HSE06-D3(BJ)//r2SCAN+rVV10 run on amorphous SiO2 terminated by -OSi(CH₃)₃ at 2.1 nm⁻² and -OH at 2.1 nm⁻², etch step (*O)3Si(OH) + HF(g) + H2O(g) → (*O)3SiF + H2O(g) + H2O(g) (HF replacing OH, with H2O as the proton's relay), Si site with initial Si-O bond lengths of 1.60, 1.61, 1.62 and 1.65 Å, cleavage of the 1.62 Å bond, 1.45 nm² surface cell (remark: one patch of a glass that a learned potential made; one site of one small amorphous model) finished: calculated gap of the thin slab with its surface states (before the step) = 6.50 eV, highest occupied level of the slab (before the step, relative to vacuum) = -7.68 eV, lowest unoccupied level of the slab (before the step, relative to vacuum) = -1.18 eV, calculated gap of the thin slab with its surface states (after the step, with any gaseous product gone) = 6.42 eV, highest occupied level of the slab (after the step, with any gaseous product gone, relative to vacuum) = -7.44 eV, lowest unoccupied level of the slab (after the step, with any gaseous product gone, relative to vacuum) = -1.02 eV
HSE06-D3(BJ)//r2SCAN+rVV10 run on (110)-oriented GaP surface, otherwise free of adsorbates, reaction PH3(g) + CH3* → PH2* + CH4(g) (exchange with a surface group; the molecule's H atom bonds to the surface group's C atom, and the rest of the molecule stays on the surface) at a surface Ga atom, with H bonded to a neighboring P, cell area 1.25 nm² (remark: its k-points omit Γ, so the gap may be too wide) finished: calculated gap of the thin slab with its surface states (before the step) = 2.38 eV, highest occupied level of the slab (before the step, relative to vacuum) = -5.88 eV, lowest unoccupied level of the slab (before the step, relative to vacuum) = -3.49 eV, calculated gap of the thin slab with its surface states (at the transition state) = 2.48 eV, calculated gap of the thin slab with its surface states (after the step, with any gaseous product gone) = 2.35 eV, highest occupied level of the slab (after the step, with any gaseous product gone, relative to vacuum) = -5.98 eV
HSE06-D3(BJ)//r2SCAN+rVV10 run on clean amorphous InGaZnO4 surface, reaction SiH(NMe2)3 → SiH(NMe2)2* + NMe2* (dissociative adsorption), periodic cell with a 1.16 nm² cross section (remark: one patch of a glass that a learned potential made) finished: calculated gap of the thin slab with its surface states (before the step) = 2.99 eV, highest occupied level of the slab (before the step, relative to vacuum) = -8.03 eV, lowest unoccupied level of the slab (before the step, relative to vacuum) = -5.04 eV, calculated gap of the thin slab with its surface states (at the transition state) = 1.84 eV, calculated gap of the thin slab with its surface states (with the products adsorbed) = 1.53 eV
HSE06-D3(BJ)//r2SCAN+rVV10 run on bare (11-20) face of AlN, neutral Sc atom on Al's site, periodic cell with a 1.07 nm² cross section (remark: its k-points omit Γ, so the gap may be too wide) finished: calculated gap of the thin slab with its surface states (with Sc in the third atomic layer) = 4.75 eV, highest occupied level of the slab (with Sc in the third atomic layer, relative to vacuum) = -6.53 eV, lowest unoccupied level of the slab (with Sc in the third atomic layer, relative to vacuum) = -1.79 eV, calculated gap of the thin slab with its surface states (with Sc in the fourth atomic layer) = 4.76 eV, highest occupied level of the slab (with Sc in the fourth atomic layer, relative to vacuum) = -6.60 eV, lowest unoccupied level of the slab (with Sc in the fourth atomic layer, relative to vacuum) = -1.84 eV